## monoclinic PbAg4SrO4 in C2
DFT-r2SCAN results
hole effective mass (harmonic mean over directions): 1.387 mₑ

## ScN in F-43m, on the lattice of GaN
DFT-r2SCAN results
remark: doubtful
hole effective mass (harmonic mean over directions): 1.349 mₑ

## cubic PbCl2 in Fm-3m
RPBE results
hole effective mass (harmonic mean over directions): 1.753 mₑ

## trigonal MoWTe4 in P-3m1, +1% biaxial strain in the (0001) plane
rev-vdW-DF2 results
hole effective mass (harmonic mean over directions): 1.440 mₑ
strain energy: 2.271 meV atom⁻¹
average in-plane normal stress (+ tensile, − compressive): 1.470 GPa

## orthorhombic Si3N2O3 in Cmc2_1
PBE+D3 results
remark: doubtful
hole effective mass (harmonic mean over directions): 1.579 mₑ

## monoclinic Al3GaIn2N6 in Cm, -2.4% biaxial strain in the (001) plane
PBE+D4 results
remark: doubtful
hole effective mass (harmonic mean over directions): 1.066 mₑ

## trigonal MgPbS2 in P3m1
DFT-r2SCAN results
hole effective mass (harmonic mean over directions): 0.647 mₑ

## h-BN in P6_3/mmc, +2.25% shear strain between [11-20] and [1-100]
GFN1-xTB (tight binding) results
remark: doubtful
hole effective mass (harmonic mean over directions): 1.253 mₑ

## zinc-blende SiGe
DFT-r2SCAN results
hole effective mass (harmonic mean over directions): 0.157 mₑ
Hill shear modulus: 64.29 GPa
Hill Young's modulus EH: 154.0 GPa
elastic stiffness constant C11: 149.0 GPa
elastic stiffness constant C12: 52.75 GPa

## rhombohedral NaPSeTe in R3m
WC results
remark: doubtful
hole effective mass (harmonic mean over directions): 0.725 mₑ

## monoclinic Hf3TeSSe4 in Cm
vdW-DF-cx results
remark: doubtful: the gap is so narrow that the bands may be inverted
hole effective mass (harmonic mean over directions): 0.238 mₑ

## cubic Sn2Sc2O7 in Fd-3m
DFT-PBEsol results
hole effective mass (harmonic mean over directions): 1.014 mₑ

## monoclinic ScLaO3 in P2/m
DFT-PBE results
hole effective mass (harmonic mean over directions): 1.534 mₑ

## orthorhombic NbTaLu2O8 in Immm
DFT-r2SCAN results
hole effective mass (harmonic mean over directions): 2.329 mₑ

## YAl4N5 in R-3m
DFT-PBE results
hole effective mass (harmonic mean over directions): 0.454 mₑ

## monoclinic YScLi2S4 in C2/m, on the lattice of Li2ScBiS4
MS2 results
hole effective mass (harmonic mean over directions): 0.993 mₑ